wurtzite GaN (P63mc), Mn on Ga's site next to interstitial N, charge +1, spin 2, about Cs symmetry, nucleus: Ga with 4 N at 1.90 to 2.01 Å, 3.44 Å from the atom with the most spin, mean of 2 alike by DD-PBE0 on HSE06 geometries (remark: a state with opposed spins is lower; not HSE06's ground state; the isotropic part lacks core polarization) -> A_iso(⁶⁹Ga) 16.4 MHz, axial hyperfine coupling constant b of ⁶⁹Ga (with A∥ = a + 2b) 5.32 MHz
β-Ga2O3 (C2/m, No. 12), Ge replacing Ga neighboring Mg replacing Ga, charge +1, spin 1/2, on the Ga site with 4 O at a mean 1.84 Å and the Ga site with 6 O at a mean 2.00 Å, about C1 symmetry, nucleus: Ga with 4 O at 1.82 to 1.90 Å, 1.9 Å from the atom with the most spin, the lower in isotropic coupling's size of 2 such by PBEsol on HSE06 geometries (remark: the isotropic part lacks core polarization) -> A_iso(⁶⁹Ga) -46.6 MHz, axial hyperfine coupling constant b of ⁶⁹Ga (with A∥ = a + 2b) -1.09 MHz
zinc-blende GaAs (F-43m), Be on Ga's site next to O on As's site, charge -1, spin 1/2, about Cs symmetry, nucleus: Ga with 3 As at 2.46 Å, with the most spin by PBEsol on HSE06 geometries (remark: this charge is never the stable one; the isotropic part lacks core polarization) -> A_iso(⁶⁹Ga) 1315 MHz, axial hyperfine coupling constant b of ⁶⁹Ga (with A∥ = a + 2b) 60.6 MHz